Calculated properties

Compound, System, Method, Remark, Result
clean TiC (100) facet, "reaction Ru(tmm)(CO)3 → C7H5O3Ru* + H* (by C-H scission; Ru(tmm)(CO)3 = tricarbonyl(trimethylenemethane)ruthenium), A = 1.21 nm² per cell", rev-vdW-DF2//r2SCAN+rVV10, r2SCAN+rVV10 missed its lab check on barriers, "transition-state level, with the zero of energy at the separated reactants 0.11 eV"
clean TiN (100) facet, "reaction [C3H4F3S]* + Ru(tmm)(CO)3 → [C3H4F3S]Ru(tmm)(CO)2* + CO (Ru(tmm)(CO)3 = tricarbonyl(trimethylenemethane)ruthenium) at a full inhibitor layer of CF3C2H4SH (bound by CF3C2H4SH → C3H4SF3* + ½ H2; 5.6 per nm²), A = 1.78 nm² per cell", optB88-vdW//r2SCAN+rVV10, "not checked against measurements; from a constrained structure, not a true saddle", "transition-state level, with the zero of energy at the separated reactants 7.80 eV; activation barrier from the adsorbed state 8.17 eV"